Computed values

Task: estimate the DFT-r2SCAN result for an O atom (bonded to 3 In and 1 Ga at 2.06 to 2.35 Å) in amorphous InGaZnO4 (cooled at 3 K/ps) (defect-free, quenched sample 7) (remark: such values missed their lab check; a learned potential made the glass).
Answer: oxygen-17 quadrupolar coupling C_Q 2.90 MHz and asymmetry η_Q of the quadrupole coupling tensor 0.78